Simulation summary

r²SCAN run on low-density a-InGaZnO4 (ρ = 5.24 g/cm³), In atom (bonded to 5 O; 2.70 Å from the defect) at interstitial H (charge -1; as H on metal; nearest metals Ga at 1.6 Å, Ga at 2.5 Å, In at 2.7 Å, Ga at 3.2 Å and Ga at 3.8 Å) (remark: not checked against measurements; a learned potential made the glass; usually not the lowest form at this charge; without the cell's charged background, about 0.2 eV higher per unit of positive charge; with the core hole its sign may differ) finished: initial-state In 1s binding-energy shift (relative to its element's mean in the defect-free film) = -0.05 eV, initial-state In 1s binding-energy shift (relative to the same atom without the defect) = -0.02 eV